r2SCAN meta-GGA run on BePo (R3m, no. 160), non-spin-polarized finished: density = 7.14 g/cm³, cohesive energy = 3.08 eV/atom [observed: BePo (sphalerite, F-43m): density = 7.3 g/cm³]